Calculations on orthorhombic Co2 Fe3 Zr1 [#44] with EAM (force field) (remark: doubtful: the cell and its end members may not have kept one structure) yield an energy of mixing ΔE_mix (reference states: ZrCo5 and ZrFe5, both in space group F-43m) of -29.90 meV/atom.